crystal; system; method; remark; result
bare Ru(0001); "reaction HfI4 → HfI3* + I* at a full inhibitor layer of acetylacetone (enol) (bound by Hacac → C5H7O2* + ½ H2; 2.5 per nm²), 1.57 nm² cell, gas at 10 Pa"; transition-state theory on r²SCAN+rVV10; "not checked against measurements; from a constrained structure, not a true saddle; other bonds change too; the inhibitors move aside, over an unknown barrier; with estimated vibrations"; log10 of the rate constant of the reverse reaction in s⁻¹ at 250 °C 11.7
bare copper(111); "reaction Ta(NMe2)5 → C10H29N5Ta* + H* (by C-H scission; Ta(NMe2)5 = pentakis(dimethylamido)tantalum) at a full inhibitor layer of acetylacetone (enol) (bound by Hacac → C5H7O2* + ½ H2; 2.7 per nm²), less one molecule per cell,, 1.48 nm² surface unit cell, gas-phase pressure of 10 Pa"; transition-state theory on rev-vdW-DF2//r²SCAN+rVV10; "not checked against measurements; a product has no bond to the surface, and might desorb; an unconfirmed saddle; the inhibitors move aside, over an unknown barrier; with estimated vibrations"; log10 of the rate constant of the reverse reaction in s⁻¹ at 250 °C 10.8
bare tungsten(110); "reaction C6H13S* + H2O → HexSH + OH* at a full inhibitor layer of hexanethiol (bound by HexSH → C6H13S* + ½ H2; 6.1 per nm²), 1.48 nm² surface unit cell, gas-phase pressure of 10 Pa"; transition-state theory on r²SCAN+rVV10; "this method missed its lab check on layers' densities and losses; a higher saddle may lie on the way; an unconfirmed saddle; the reference surface relaxed to a lower form; the saddle may be that of another motion; with estimated vibrations"; "log10 of the rate constant of the reverse reaction in s⁻¹ at 250 °C 11.9; log10 of the reactive uptake coefficient at 250 °C -18.3"
methylated a-SiO2 representing SiOCH, with surface densities of 2.8 nm⁻² for Si-CH3 and 1.4 nm⁻² for OH; "reaction O-H* + Ru(acac)3 → O-Ru(acac)2* + Hacac (Ru(acac)3 = tris(acetylacetonato)ruthenium) at a full inhibitor layer of acetic acid (bound by AcOH + OH* → C2H3O2* + H2O; 0.7 per nm²), 1.45 nm² surface unit cell, gas-phase pressure of 10 Pa"; transition-state theory on rev-vdW-DF2//r²SCAN+rVV10; "not checked against measurements; one patch of a glass that a learned potential made; the slab may have a lower form; with estimated vibrations"; "log10 of the rate constant of the reverse reaction in s⁻¹ at 250 °C 2.2; E_a for desorption of the gaseous product (Arrhenius, 250 °C) 1.15 eV; log10 of the desorption rate constant of the gaseous product in s⁻¹ at 250 °C 6.7; log10 of the reactive uptake coefficient at 250 °C -23.2"
amorphous Si3N4 with 4.3 NH2 and 4.3 NH per nm²; reaction N-H* + SiMe2Cl2 → N-SiMe2Cl* + HCl (SiMe2Cl2 = dichlorodimethylsilane), 1.16 nm² cell, gas at 10 Pa; transition-state theory on ωB97M-V//r²SCAN+rVV10; "r2SCAN+rVV10 missed its lab check on sticking probabilities; its edge-sharing tetrahedra may be unusually reactive; one patch of a glass that a learned potential made; other bonds change too; the adsorbed by-product has given its proton to another atom; the slab has a lower form"; log10 of the rate constant of the reverse reaction in s⁻¹ at 250 °C -0.2
amorphous Al2O3 surface bearing 7.2 OH groups per nm²; "reaction [C4H9O3P]H* + Hf(NMe2)4 → [C4H9O3P]Hf(NMe2)3* + HNMe2 (Hf(NMe2)4 = tetrakis(dimethylamido)hafnium) at a full inhibitor layer of butylphosphonic acid (bound by BuPO3H2 + OH* → PC4H10O3* + H2O; 5.4 per nm²), 1.11 nm² surface unit cell, gas-phase pressure of 10 Pa"; transition-state theory on r²SCAN+rVV10; "not checked against measurements; a chelated product may be lower; a product has no bond to the surface, and might desorb; from a constrained structure, not a true saddle; one patch of a glass that a learned potential made; other bonds change too; the reference layer relaxed to a lower form; the slab has a lower form; the top may be a constrained point on the way into the layer; with estimated vibrations"; log10 of the rate constant of the reverse reaction in s⁻¹ at 250 °C -0.6
amorphous HfO2 surface bearing 6.7 OH groups per nm²; "reaction [C6H13S]* + HfCl4 → Cl* + [C6H13S]HfCl3 at a full inhibitor layer of hexanethiol (bound by HexSH + OH* → C6H13S* + H2O; 4.2 per nm²), 1.19 nm² surface unit cell, gas-phase pressure of 10 Pa"; transition-state theory on HSE06-D3(BJ)//r²SCAN+rVV10; "not checked against measurements; from a constrained structure, not a true saddle; in the adsorbed product the ligand only bridges to the surface; one patch of a glass that a learned potential made; other bonds change too; the top may be a constrained point on the way into the layer; with estimated vibrations"; log10 of the rate constant of the reverse reaction in s⁻¹ at 250 °C 4.9
bare (100) face of TiN; "reaction MoF6 → MoF5* + F* at a full inhibitor layer of aniline (bound by aniline → C6H6N* + ½ H2; 4.5 per nm²), less one molecule per cell,, 1.78 nm² surface unit cell, gas-phase pressure of 10 Pa"; transition-state theory on r²SCAN+rVV10; "not checked against measurements; from a constrained structure, not a true saddle; the rate leaves out the wait in a deeper state, so may be far too fast; the top may be a constrained point on the way into the layer; with estimated vibrations"; "log10 of the rate constant of the reverse reaction in s⁻¹ at 400 °C -21.6; log10 of the reactive uptake coefficient at 400 °C 0.0"
monoclinic ZrO2(-111), hydroxylated (4.5 bridging OH per nm²); reaction O-H* + MoCp2H2 → O-MoH2(C5H5)* + CpH (MoCp2H2 = bis(cyclopentadienyl)dihydridomolybdenum), 1.33 nm² surface unit cell, gas-phase pressure of 10 Pa; transition-state theory on HSE06-D3(BJ)//r²SCAN+rVV10; r2SCAN+rVV10 missed its lab check on sticking probabilities; "log10 of the rate constant of the reverse reaction in s⁻¹ at 250 °C 6.4; log10 of the reactive uptake coefficient at 250 °C -8.1"
bare molybdenum(110); "reaction Hf(NMe2)4 → C8H23HfN4* + H* (by C-H scission; Hf(NMe2)4 = tetrakis(dimethylamido)hafnium) at a full inhibitor layer of acetic acid (bound by AcOH → C2H3O* + O* + ½ H2; 3.9 per nm²), 1.54 nm² surface unit cell, gas-phase pressure of 10 Pa"; transition-state theory on r²SCAN+rVV10; "not checked against measurements; a product has no bond to the surface, and might desorb; with estimated vibrations"; log10 of the rate constant of the reverse reaction in s⁻¹ at 250 °C 9.9
bare C54-TiSi2(001); "reaction [C6H6N]* + MoCl5 → Cl* + [C6H6N]MoCl4 at a full inhibitor layer of aniline (bound by aniline → C6H6N* + H*; 4.5 per nm²), 1.57 nm² cell, gas at 10 Pa"; transition-state theory on rev-vdW-DF2//r²SCAN+rVV10; "not checked against measurements; from a constrained structure, not a true saddle; the slab has a lower form; with estimated vibrations"; "log10 of the rate constant of the reverse reaction in s⁻¹ at 400 °C 11.8; log10 of the reactive uptake coefficient at 400 °C -15.0"
OH-covered Cu2O(100) (5.6 bridging OH per nm²), a model for native Cu oxide; reaction O-H* + Ru(EtCp)(dmpd) → O-Ru(EtCp)* + Hdmpd (Ru(EtCp)(dmpd) = (2,4-dimethylpentadienyl)(ethylcyclopentadienyl)ruthenium), 1.43 nm² surface unit cell, gas-phase pressure of 10 Pa; transition-state theory on r²SCAN+rVV10; "this method missed its lab check on sticking probabilities; the saddle may be that of another motion"; "log10 of the rate constant of the reverse reaction in s⁻¹ at 250 °C 7.7; log10 of the reactive uptake coefficient at 250 °C -6.4"